First-principles data

Task: estimate the r2SCAN+rVV10 result for the reaction PH3(g) → PH2* + H* (dissociative adsorption; PH2 goes to the Si atom and H to the Sn atom) at the two atoms of one dimer (bare Si and bare Sn) on clean silicon (001) surface with a 2×1 reconstruction (2.36 nm² cell) (remark: this method missed its lab check on barriers).
Answer: activation energy from the adsorbed state 1.12 eV, E_TS − E(separated reactants) -0.31 eV and reverse reaction barrier 1.27 eV

Q: What does RPBE//rev-vdW-DF2 give for the elementary step CH3C(O)CHC(CH2)O* + * → CH2C(O)CHC(CH2)O* + H* on Ru(10-11) (remark: not checked against measurements)?
A: The reaction energy for separately adsorbed reactants and products is -0.29 eV.

Task: estimate the r2SCAN meta-GGA result for interstitial H in amorphous In-Ga-Zn oxide (In:Ga:Zn = 4:2:3) (charge -1, as a hydroxyl whose O is bonded to Ga at 1.95 Å, Zn at 2.26 Å, In at 2.35 Å, with the next O 1.54 Å from H) (remark: a learned potential made the glass; this method's wavenumbers just missed their lab check).
Answer: harmonic wavenumber of the O–H stretching mode 2624 cm⁻¹, O–H bond distance 1.022 angstrom and net Bader charge of H 0.61 e

Q: What does ωB97M-V//ωB97X-D3(BJ) give for gaseous GaMe(tBu)⁺ (cation of: (tert-butyl)(methyl)gallium)?
A: The ground-state spin multiplicity (2S + 1) is 1.